Calculations on an individual Mo adatom at the Zr(0001) B-step with triangular microfacets with PBEsol (remark: the adatom is metastable, as it's lower once it enters or rearranges the surface) yield a distance to the closest Zr atom at the foot of the step of 2.46 Å and a size of the Hirshfeld local spin moment at the step foot of 0.00 μB.